Simulation summary

C(CH₂CH₃)(SiI)CHCHCHCH ring adsorbed on Ni/Si-terminated NiSi(111) / rev-vdW-DF2 / d(Si_ads–Ni_surf), shortest 2.25 Å / minimum Si-Si bond length between adsorbate and surface 2.40 Å / d(C_ads–Si_surf), shortest 1.91 Å / d(C_ads–Ni_surf), shortest 2.09 Å / max. C-C bond length (adsorbate) 1.56 Å / C–Si bond distance in the adsorbate 1.96 Å
SiF₃ adsorbed on Ni-terminated δ-Ni₂Si(100) (axes b < a < c) / rev-vdW-DF2 / d(Si_ads–Ni_surf), shortest 2.21 Å / d(F_ads–Ni_surf), shortest 2.15 Å / longest F–Si bond in the adsorbed species 1.68 Å